compound; symmetry; case; functional; elastic strain energy [meV atom⁻¹]; mean in-plane stress σ_∥ (positive = tensile) [GPa]
orthorhombic GeO2; C2221; +2% isotropic strain within the (001) plane; PBEsol; 1.867; 1.221